DFT results

evGW0@r2SCAN predicts that tetragonal AlInIr$_{2}$Mg$_{2}$Ti$_{2}$ (P$\bar{4}$m2, No. 115) (+0.5% equibiaxial strain in (001)) has a strong-absorption onset (α = 10 μm⁻¹) of 1.746 eV, a reflectance R at λ = 589 nm of 55.71 %, a RI at 589 nm of 6.202, an imaginary refractive index (589 nm) of 2.035, a RI at 193 nm of 1.498 and an imaginary refractive index (193 nm) of 2.468.
PBEsol gives orthorhombic CdMgSe$_{2}$ (Amm2, No. 38) (ε$_{biax}$ = +1% in the (100) plane, all other strains zero) a strong-absorption onset (α = 10 μm⁻¹) of 2.750 eV, a reflectance R at λ = 589 nm of 21.74 %, a RI at 589 nm of 2.727, an imaginary refractive index (589 nm) of 0.214, a RI at 193 nm of 2.336 and an imaginary refractive index (193 nm) of 1.968.
r2SCAN gives hexagonal CaGeMg (P$\bar{6}$2m, No. 189) a strong-absorption onset (α = 10 μm⁻¹) of 1.560 eV, a reflectance R at λ = 589 nm of 58.03 %, a RI at 589 nm of 4.733, an imaginary refractive index (589 nm) of 3.499, a RI at 193 nm of 0.934 and an imaginary refractive index (193 nm) of 1.880.
r2SCAN gives monoclinic BrI$_{6}$Rb (C2/m, No. 12) (using the CsBrI$_{6}$ cell parameters) a strong-absorption onset (α = 10 μm⁻¹) of 1.834 eV, a reflectance R at λ = 589 nm of 26.38 %, a RI at 589 nm of 2.743, a RI at 193 nm of 1.856 and an imaginary refractive index (193 nm) of 0.268.
LDA gives 4H-SnS2 (P63mc) (+1% uniaxial strain along [11-20]) a strong-absorption onset (α = 10 μm⁻¹) of 2.391 eV, a reflectance R at λ = 589 nm of 29.98 %, a RI at 589 nm of 3.380, an imaginary refractive index (589 nm) of 0.353, a RI at 193 nm of 2.302 and an imaginary refractive index (193 nm) of 2.570. Measurements on unstrained SnS2 (P-3m1) find a refractive index of 2.85 (in the basal plane).
SCAN predicts that cubic GeMg$_{2}$ has a strong-absorption onset (α = 10 μm⁻¹) of 2.130 eV, a reflectance R at λ = 589 nm of 47.44 %, a RI at 589 nm of 5.400, an imaginary refractive index (589 nm) of 0.372, a RI at 193 nm of 0.561 and an imaginary refractive index (193 nm) of 2.222. Measurements on GeMg2 (Fm-3m) find a refractive index of 3.9 (at 550 nm, approximate value).
r2SCANh gives modified spinel Mg$_{2}$O$_{4}$Si (external pressure of 10 GPa) a strong-absorption onset (α = 10 μm⁻¹) of 8.409 eV, a reflectance R at λ = 589 nm of 5.806 %, a RI at 589 nm of 1.635, an imaginary refractive index (589 nm) of 0.000, a RI at 193 nm of 1.775 and an imaginary refractive index (193 nm) of 0.000. Experiment gives Mg2O4Si (beta, Imma) at ambient pressure a refractive index of 1.702 (mean index of birefringent phase).
r2SCAN predicts that AgAlGeS4 (P1) has a strong-absorption onset (α = 10 μm⁻¹) of 2.809 eV, a reflectance R at λ = 589 nm of 22.00 %, a RI at 589 nm of 2.742, an imaginary refractive index (589 nm) of 0.243, a RI at 193 nm of 2.475 and an imaginary refractive index (193 nm) of 1.567.